Computed values

DFT (r2SCAN) run on Fe9Co6B2 (I41/amd) finished: net moment = 2.1 μB/atom
DFT (r2SCAN) run on orthorhombic ScZrTiOs3 intermetallic (Amm2) finished: net moment = 0.0 μB/atom
r2SCAN+rVV10 run on orthorhombic indium gallium aluminum nitride InGaAl2N4 (Pmn21) finished: net moment = 0.0 μB/atom
DFT (r2SCAN) run on orthorhombic hafnium molybdenum boride HfMoB2 (Amm2) finished: net moment = 0.0 μB/atom
DFT-PBEsol run on tetragonal Ta6LiC6F2 (P-4m2) finished: net moment = 0.0 μB/atom
r2SCAN+rVV10 run on Sc5Ti6B10C6 (P3m1) finished: net moment = 0.0 μB/atom
DFT (r2SCAN) run on tetragonal titanium gallium nitride Ti8Ga4N (P4/mmm) finished: net moment = 0.0 μB/atom
DFT (r2SCAN) run on ErCo2B2 (I4/mmm) (remark: 4f moments left out) finished: net moment = 0.0 μB/atom
DFT (r2SCAN) run on trigonal ZnSiTeO6 (P312) finished: net moment = 0.0 μB/atom
DFT (r2SCAN) run on alpha-cristobalite SiO2 (P41212) finished: net moment = 0.0 μB/atom
DFT (r2SCAN) run on tetragonal bismuth rhenium oxide Bi2Re3O12 (P4/mmm) finished: net moment = 0.0 μB/atom
DFT (r2SCAN) run on rhombohedral Sc3B4O (R-3m) finished: net moment = 0.0 μB/atom
DFT (r2SCAN) run on tetragonal Al5Zn4Mg6Na5S20 (I-4) finished: net moment = 0.0 μB/atom
DFT-PBEsol run on cubic hafnium titanium oxide HfTi3O (Pm-3m) finished: net moment = 0.0 μB/atom
DFT (r2SCAN) run on Ti4Be2O (Fd-3m) finished: net moment = 0.0 μB/atom
r2SCAN+rVV10 run on In3BrF2 (Pn-3m) finished: net moment = 0.0 μB/atom
DFT (r2SCAN) run on Tl2Ge2O7 (P21/c) finished: net moment = 0.0 μB/atom
DFT (r2SCAN) run on GaAl3N4 (P-43m) finished: net moment = 0.0 μB/atom
DFT (r2SCAN) run on tetragonal MnFe4CoRh2 intermetallic (P4/mmm) finished: net moment = 2.4 μB/atom
DFT-PBEsol run on hexagonal scandium aluminum oxide Sc3AlO2 (P63/mmc) finished: net moment = 0.0 μB/atom
DFT (r2SCAN) run on tetragonal yttrium iridium silicide YIr2Si2 (I4/mmm) finished: net moment = 0.0 μB/atom
DFT (r2SCAN) run on Hf7ZrO16 (I-4m2) finished: net moment = 0.0 μB/atom
r2SCAN+rVV10 run on cubic beryllium indium fluoride BeIn6F8 (F-43m) finished: net moment = 0.0 μB/atom
DFT (r2SCAN) run on rhombohedral ThCaB2N4 (R32) finished: net moment = 0.0 μB/atom